* hexagonal GaAlCO [P6_3mc, hexagonal], fixed InAlCO cell: DFT (PBEsol) mean distance to the nearest neighbour 2.016 Å, mean distance from the Ga site to its 6 nearest neighbours 2.274 Å
* half-Heusler LuNiBi, fixed MgNiBi cell: DFT (PBE) mean distance to the nearest neighbour 2.717 Å, mean distance from the Lu site to its 4 nearest neighbours 2.717 Å